Simulation summary

According to HSE06 hybrid DFT, TiNbW2Al12 (space group Pmmm) (+1% uniaxial strain along [100]) has a volume of 15.3 A^3/atom.
According to HSE06@PBE, TaYO4 (space group No. 115) (at 10 GPa) has a calculated electronic band gap of 4.31 eV. In experiments on TaYO4 (phase not stated) at ambient pressure, the optical gap is 5.2 eV (luminescence excitation spectrum).
At the WC level, ZrCu2Cs2Te4 (space group No. 21) (biaxially strained by -0.75% in the (001) plane) shows a volume of 31.4 A^3/atom.
According to DFT (PBEsol), chalcopyrite AlCuS2 (space group No. 122) has a formation energy per atom of -0.84 eV per atom.
At the DFT (PBEsol) level, TiAg2MgSe4 (space group No. 82) shows a harmonic mean of the directional hole effective masses of 0.892 m₀, a shear modulus (VRH average) of 9.76 GPa, a Young's modulus (Voigt–Reuss–Hill average) of 27.65 GPa, an elastic constant C11 of 66.51 GPa and an elastic constant C12 of 50.23 GPa.
At the MACE-MPA-0 (machine-learned potential) level, Zr2LaKO6 (space group No. 123) (remark: without LO-TO splitting) shows a maximum zone-center phonon frequency (no LO-TO splitting) of 761 cm-1.
According to MS1, Al5GaP5Sb (space group No. 156) has a formation energy per atom of -0.58 eV per atom.
At the r2SCAN meta-GGA level, ZnAgCr4S8 (space group No. 216) shows a volume of 18.3 A^3/atom.